DFT results

r²SCAN with spin–orbit coupling gives p-type carriers in Y3Au3Sb4 (I-43d, No. 220) (remark: The undoped crystal's own electrons and holes change the coefficient by 10 μV/K or more up to 10¹⁸ per cm³ at 600 K and up to 10¹⁹ at 900 K, and the second set's often at heavier doping and lower temperature too. Those values, of which some even have their sign reversed, hang on the gap, and on giving electrons and holes the same relaxation time. r2SCAN usually makes a gap too narrow. HSE06 gives these bands a gap of 0.86 eV) a thermopower at 600 K for a doping level of 1e+18 cm⁻³ of 569 μV K⁻¹, a thermopower at 600 K for a doping level of 1e+19 cm⁻³ of 515 μV K⁻¹, a thermopower at 600 K for a doping level of 1e+20 cm⁻³ of 320 μV K⁻¹ and a thermopower at 600 K for a doping level of 1e+21 cm⁻³ of 130 μV K⁻¹.
r²SCAN with spin–orbit coupling predicts that holes in AgGaTe2 (I-42d) (remark: The undoped crystal's own electrons and holes change the coefficient by 10 μV/K or more up to 10¹⁸ per cm³ at 900 K, and the second set's often at heavier doping and lower temperature too. Those values hang on the gap, and on giving electrons and holes the same relaxation time. r2SCAN usually makes a gap too narrow. HSE06 gives these bands a gap of 1.05 eV) has a thermopower at 600 K for a doping level of 1e+18 cm⁻³ of 515 μV K⁻¹, a thermopower at 600 K for a doping level of 1e+19 cm⁻³ of 325 μV K⁻¹, a thermopower at 600 K for a doping level of 1e+20 cm⁻³ of 166 μV K⁻¹ and a thermopower at 600 K for a doping level of 1e+21 cm⁻³ of 61 μV K⁻¹.
HSE gives p-type carriers in LiErO2 (I4_1/amd, No. 141) a thermopower at 600 K for a doping level of 1e+18 cm⁻³ of 806 μV K⁻¹, a thermopower at 600 K for a doping level of 1e+19 cm⁻³ of 608 μV K⁻¹, a thermopower at 600 K for a doping level of 1e+20 cm⁻³ of 409 μV K⁻¹ and a thermopower at 600 K for a doping level of 1e+21 cm⁻³ of 212 μV K⁻¹.
r²SCAN with spin–orbit coupling predicts that p-type carriers in C18H12N6O4Zn (C2, No. 5) (remark: The holes are so heavy that they may hop rather than move in bands, which the calculation assumes) has a thermopower at 600 K for a doping level of 1e+18 cm⁻³ of 784 μV K⁻¹, a thermopower at 600 K for a doping level of 1e+19 cm⁻³ of 586 μV K⁻¹, a thermopower at 600 K for a doping level of 1e+20 cm⁻³ of 389 μV K⁻¹ and a thermopower at 600 K for a doping level of 1e+21 cm⁻³ of 199 μV K⁻¹.